DFT results

Within RPBE, a single Ag adatom at an A step (with a square microfacet) of Re(0001) is found to have an energy at the step's foot relative to the terrace of -0.372 eV.
Within RPBE, a single Au adatom at an A step (with a square microfacet) of Hf(0001) (remark: the slab's magnetism may be an artefact) is found to have an energy at the step's foot relative to the terrace of -0.226 eV.
Within r²SCAN+rVV10, a single Ag adatom at an A step (with a square microfacet) of Ti(0001) is found to have an energy at the step's foot relative to the terrace of -0.553 eV.
Within r²SCAN+rVV10, an isolated Al adatom at the B-type step (triangular microfacet) on Au(111) (remark: the adatom is metastable, as it's lower once it enters or rearranges the surface) is found to have an energy at the step's foot relative to the terrace of -0.715 eV.
a single Al adatom at an A step (with a square microfacet), with Cu in every second site of its edge, of Al(111) was studied in RPBE (remark: the added element's arrangement is assumed), where its energy at the step's foot relative to the terrace equals -0.616 eV.
a single Cr adatom at a B step (with a triangular microfacet) of Cu(111) was studied in PBEsol, where its energy at the step's foot relative to the terrace equals -0.711 eV.
a single Pd adatom at a close-packed step of fcc Co(100) was studied in RPBE, where its energy at the step's foot relative to the terrace equals -0.308 eV.
a single Zr adatom at an A step (with a square microfacet) of Ru(0001) was studied in PBEsol, where its energy at the step's foot relative to the terrace equals -1.170 eV.
Within RPBE, a single Ni adatom at a B step (with a triangular microfacet) of Ir(111) is found to have an energy at the step's foot relative to the terrace of -0.591 eV.
an isolated Mo adatom at the B-type step (triangular microfacet) on Pd(111) was studied in PBEsol (remark: the adatom is metastable, as it's lower once it enters or rearranges the surface; the program warned about an electronic state; functionals disagree on its spin), where its energy at the step's foot relative to the terrace equals -1.508 eV.
an isolated Mg adatom at the B-type step (triangular microfacet) on Pt(111) was studied in r²SCAN+rVV10 (remark: the slab's magnetism may be an artefact), where its energy at the step's foot relative to the terrace equals -0.688 eV.
Within PBEsol, a single Al adatom at an A step (with a square microfacet) of Ag(111) (remark: the adatom is metastable, as it's lower once it enters or rearranges the surface) is found to have an energy at the step's foot relative to the terrace of -0.782 eV.
a single Nb adatom at a close-packed step of Rh(100) was studied in RPBE, where its energy at the step's foot relative to the terrace equals -0.341 eV.
Within r²SCAN+rVV10, a single Nb adatom at a close-packed step of W(110) (remark: the slab's magnetism may be an artefact) is found to have an energy at the step's foot relative to the terrace of -0.749 eV.
a single W adatom at an A step (with a square microfacet) of Os(0001) was studied in PBEsol, where its energy at the step's foot relative to the terrace equals -1.649 eV.
an isolated Bi adatom at the B-type step (triangular microfacet) on Zn(0001) was studied in RPBE (remark: the adatom is metastable, as it's lower once it enters or rearranges the surface), where its energy at the step's foot relative to the terrace equals -0.599 eV.